Computed values

When gaseous Zn(acac) (name: (acetylacetonato)zinc) is calculated with B2GP-PLYP-D3(BJ)//ωB97X-D3(BJ) (remark: not checked against measurements), the vertical ionization energy is 7.41 eV, the adiabatic ionization energy is 6.79 eV, the vertical electron affinity is 0.76 eV, the adiabatic electron affinity is 1.32 eV and the anion vertical detachment energy is 2.35 eV.
We ran CCSD(T)//ωB97X-D3(BJ) on gaseous LaCl2(NHMe) (name: dichloro(methylamido)lanthanum) (remark: not checked against measurements) and found that its vertical ionization energy is 9.01 eV, its adiabatic ionization energy is 8.08 eV, its vertical electron affinity is 0.88 eV, its adiabatic electron affinity is 0.98 eV and its anion vertical detachment energy is 1.11 eV.
When gaseous Ru(CO)3(PMe3) (name: tricarbonyl(trimethylphosphine)ruthenium) is calculated with B2GP-PLYP-D3(BJ)//ωB97X-D3(BJ) (remark: not checked against measurements), the vertical ionization energy is 7.73 eV, the adiabatic ionization energy is 6.91 eV, the vertical electron affinity is 0.73 eV, the adiabatic electron affinity is 1.34 eV and the anion vertical detachment energy is 2.13 eV.
When gaseous CaI2 (name: calcium diiodide) is calculated with CCSD(T)//ωB97X-D3(BJ) (remark: not checked against measurements), the vertical ionization energy is 9.33 eV, the adiabatic ionization energy (the cation is rearranged) is 8.63 eV and the adiabatic electron affinity is 1.28 eV.
We ran r2SCAN-D4//ωB97X-D3(BJ) on gaseous Ta(NEtMe)3 (name: tris(ethylmethylamido)tantalum) (remark: not checked against measurements) and found that its vertical ionization energy is 4.76 eV and its adiabatic ionization energy is 4.57 eV.
We ran B2GP-PLYP-D3(BJ)//ωB97X-D3(BJ) on gaseous TeH(tBu) (name: (tert-butyl)hydridotellurium) (remark: not checked against measurements) and found that its vertical ionization energy is 7.99 eV, its adiabatic ionization energy is 7.93 eV, its adiabatic electron affinity (the anion is in loosely held pieces) is 0.16 eV and its anion vertical detachment energy (the anion is in loosely held pieces) is 2.11 eV.
When gaseous MoFCl3 (name: trichlorofluoromolybdenum) is calculated with r2SCAN-D4//ωB97X-D3(BJ) (remark: not checked against measurements), the vertical ionization energy is 8.87 eV, the adiabatic ionization energy is 8.74 eV, the vertical electron affinity is 1.39 eV, the adiabatic electron affinity is 2.40 eV and the anion vertical detachment energy is 3.25 eV.
We ran PBE0-D3(BJ)//ωB97X-D3(BJ) on gaseous ZrF2Cl2 (name: dichlorodifluorozirconium) and found that its vertical ionization energy is 11.88 eV.
When gaseous AlMe(OMe) (name: methoxo(methyl)aluminium) is calculated with CCSD(T)//ωB97X-D3(BJ) (remark: not checked against measurements), the vertical ionization energy is 7.27 eV, the adiabatic ionization energy is 6.38 eV, the vertical electron affinity is 0.84 eV, the adiabatic electron affinity is 1.17 eV and the anion vertical detachment energy is 1.40 eV.
We ran CCSD(T)//ωB97X-D3(BJ) on gaseous RuH(CO) (name: carbonylhydridoruthenium) (remark: not checked against measurements) and found that its vertical ionization energy is 8.18 eV, its adiabatic ionization energy is 8.05 eV and its vertical electron affinity is 0.92 eV.
We ran CCSD(T)//ωB97X-D3(BJ) on gaseous Ga(O)H (name: hydridooxogallium) (remark: not checked against measurements) and found that its vertical ionization energy is 10.27 eV, its adiabatic ionization energy is 10.05 eV, its adiabatic electron affinity is 0.69 eV and its anion vertical detachment energy is 1.50 eV.
When gaseous CHF=CH (name: 2-fluorovinyl radical) is calculated with ωB97M-V//ωB97X-D3(BJ) (remark: not checked against measurements), the vertical ionization energy is 10.55 eV, the adiabatic ionization energy (the cation is rearranged) is 8.52 eV, the vertical electron affinity is 0.96 eV and the anion vertical detachment energy is 2.20 eV.
We ran PBE0-D3(BJ)//ωB97X-D3(BJ) on gaseous SnCl(NH2) (name: amidochlorotin) (remark: not checked against measurements) and found that its vertical ionization energy is 9.55 eV, its adiabatic ionization energy is 8.94 eV, its vertical electron affinity is 0.49 eV, its adiabatic electron affinity is 0.88 eV and its anion vertical detachment energy is 1.44 eV.
We ran CCSD(T)//ωB97X-D3(BJ) on gaseous AsH2Cl (name: chloroarsine) and found that its vertical ionization energy is 10.33 eV.
We ran CCSD(T)//ωB97X-D3(BJ) on gaseous HNCO (name: isocyanic acid) and found that its vertical ionization energy is 11.73 eV and its adiabatic ionization energy is 11.55 eV.
We ran CCSD(T)//ωB97X-D3(BJ) on gaseous SnHEt (name: ethylhydridotin) (remark: not checked against measurements) and found that its vertical ionization energy is 8.29 eV, its adiabatic ionization energy is 7.95 eV, its vertical electron affinity is 0.92 eV, its adiabatic electron affinity is 1.00 eV and its anion vertical detachment energy is 1.00 eV.
We ran PBE0-D3(BJ)//ωB97X-D3(BJ) on gaseous ZnH(NiPr2) (name: (diisopropylamido)hydridozinc) (remark: not checked against measurements) and found that its vertical ionization energy is 7.28 eV and its adiabatic ionization energy is 7.06 eV.
When gaseous GaHF2 (name: difluorohydridogallium) is calculated with B2GP-PLYP-D3(BJ)//ωB97X-D3(BJ), the vertical ionization energy is 13.33 eV.
We ran ωB97M-V//ωB97X-D3(BJ) on gaseous LaH2(NH2) (name: amidodihydridolanthanum) (remark: not checked against measurements) and found that its vertical ionization energy is 8.64 eV, its adiabatic ionization energy (the cation is rearranged) is 6.50 eV, its vertical electron affinity is 0.37 eV, its adiabatic electron affinity is 0.48 eV and its anion vertical detachment energy is 0.57 eV.
We ran B2GP-PLYP-D3(BJ)//ωB97X-D3(BJ) on gaseous GeH2(AsH3) (name: (arsine)dihydridogermanium) (remark: not checked against measurements) and found that its vertical ionization energy is 8.25 eV, its adiabatic ionization energy is 7.54 eV, its adiabatic electron affinity (the anion is rearranged) is 0.59 eV and its anion vertical detachment energy (the anion is rearranged) is 1.97 eV.
We ran CCSD(T)//ωB97X-D3(BJ) on gaseous SFBr (name: bromofluorosulfur) (remark: not checked against measurements) and found that its vertical ionization energy is 9.65 eV, its vertical electron affinity is 0.23 eV, its adiabatic electron affinity is 1.89 eV and its anion vertical detachment energy is 3.60 eV.
We ran CCSD(T)//ωB97X-D3(BJ) on gaseous TaH2F3 (name: trifluorodihydridotantalum) (remark: not checked against measurements) and found that its vertical ionization energy is 11.94 eV, its adiabatic ionization energy (the cation is rearranged) is 9.00 eV, its vertical electron affinity is 0.54 eV, its adiabatic electron affinity is 1.38 eV and its anion vertical detachment energy is 2.31 eV.
When gaseous HfHCl2 (name: dichlorohydridohafnium) is calculated with CCSD(T)//ωB97X-D3(BJ) (remark: not checked against measurements), the vertical ionization energy is 7.95 eV, the adiabatic ionization energy is 7.58 eV, the vertical electron affinity is 1.13 eV, the adiabatic electron affinity is 1.19 eV and the anion vertical detachment energy is 1.27 eV.
We ran PBE0-D3(BJ)//ωB97X-D3(BJ) on gaseous MoCpH(CO)3 (name: tricarbonyl(cyclopentadienyl)hydridomolybdenum) (remark: not checked against measurements) and found that its vertical ionization energy is 8.00 eV, its adiabatic ionization energy is 7.68 eV, its adiabatic electron affinity (the anion is rearranged) is 0.48 eV and its anion vertical detachment energy (the anion is rearranged) is 1.81 eV.